Task: estimate the Meep, on r2SCAN with the gap of HSE06 result for monoclinic ZnRuS<sub>4</sub> (P2<sub>1</sub>/c).
Answer: efficiency of a flat lens's zone at 633 nm 69 %

Task: estimate the Meep, on r2SCAN with the gap of G₀W₀@r2SCAN result for rhombohedral CaTi<sub>2</sub>SnO<sub>6</sub> (R3) (gap: G0W0, wavelength: 633, pitch: 285, height: 316).
Answer: efficiency of a flat lens's zone at 633 nm 54 %

Q: What does Meep, on r2SCAN with the gap of HSE06 give for cubic antiperovskite Mg<sub>3</sub>PN?
A: The efficiency of a flat lens's zone at 633 nm is 80 %.

Q: What does Meep, on r2SCAN with the gap of HSE06 give for monoclinic Zn<sub>3</sub>Be<sub>2</sub>Te<sub>5</sub> (C2)?
A: The efficiency of a flat lens's zone at 633 nm is 80 %.

Task: estimate the Meep, on r2SCAN with the gap of HSE06 result for monoclinic LiGaWMo<sub>2</sub>O<sub>8</sub> (Cm).
Answer: efficiency of a flat lens's zone at 633 nm 61 %